First-principles data

When Fe2LuPb2 [I4/mmm, no. 139] is calculated with SevenNet-0 (machine-learned potential) (remark: doubtful: it relaxed to a cell whose proportions differ from the given one's by over 8%; without LO-TO splitting), the highest zone-center phonon is 229 cm⁻¹.